PBEsol+DMFT predicts that PdAu3Cu4Sn4 in I4mm has a largest lasting magnetic moment of any d shell in the paramagnetic regime of 0.017 μ_B, a largest instantaneous d-electron local moment of 0.664 μ_B and a quasiparticle mass enhancement of 1.002.
HSE06 gives the (100) surface of W3CrB4 in Imm2 (7.7 Å film) an electron work function of 4.57 eV.
PBEsol gives Ni_Pt^0 in HfPtNiZn in I-4m2, tetragonal (32-atom cell, from the pure elements) an E_form of 1.17 eV.
PBEsol+DMFT gives Ta_Ca in scheelite-type CaMoO4 (1 in 4) a largest lasting magnetic moment of any d shell in the paramagnetic regime of 0.874 μ_B and a largest instantaneous d-electron local moment of 1.647 μ_B.
optB88-vdW gives Y3MnAlPS6 in P1, triclinic (far pair) (remark: not the ground state; doubtful: the moment doesn't fit the electron count, so bands are partly filled on this k-mesh) a M_tot per cell of 7.579 μ_B and a max. atomic spin moment m_s of 3.553 μ_B.
r2SCAN predicts that Mg2Ag5Cu in Pbam, orthorhombic has a near-Fermi-level density of states (DOS, window half-width ≈ 0.4 eV) of 0.274 states/eV per atom.
rVV10 predicts that V_N^0 (next to 2 Ge and 2 Sn) in Sn2Ge3SiN8 in Imm2, orthorhombic (28-atom cell) has a computed largest gap near E_F of 0.319 eV and a computed energy gap between occupied and unoccupied states of 0.000 eV.
HSE06 gives Cl_O in spinel Mg2VO4 (1 in 16) (remark: doubtful: it includes the strain energy of another functional's geometry) a substitution energy E_sub of 2.63 eV.
r2SCAN predicts that S_Cl in Cs4HClBr2 in P2/m, monoclinic (1 in 4) has a M_tot per cell of 0.999 μ_B.
r2SCAN gives Ni_Fe in Y2FeIr4P3 in P-4m2, tetragonal (1 in 4) a substitution energy E_sub of -0.03 eV.
optB88-vdW gives a sheet of CuBi a near-Fermi-level density of states (DOS, window half-width ≈ 0.4 eV) of 0.338 states/eV per atom.
r2SCAN gives Ag substituting for Cd in CdZn2Se3 in I-4m2 (1 in 5) (remark: doubtful: the moment doesn't fit the electron count, so bands are partly filled on this k-mesh) a M_tot per cell of 0.852 μ_B and a max. atomic spin moment m_s of 0.114 μ_B.
PET-OMat-S (machine-learned potential) gives Sr4O3F2(110) in C2/m, monoclinic (10.2 Å film) a surface formation energy of 1.06 J m-2.
HSE06 gives the (10-10) surface of Eu2PBr in R-3m (3.6 Å film) (remark: doubtful) a near-Fermi-level density of states (DOS, window half-width ≈ 0.2 eV) of 0.312 states/eV per atom.
mBEEF gives BeCdZnTe3(11-20) in P3m1, trigonal (4.3 Å film) an E_vac − E_VBM of 5.94 eV.
rVV10 predicts that a sheet of TaTe2 in R3m, rhombohedral (1 layer) has a cleavage energy of 0.49 J m-2.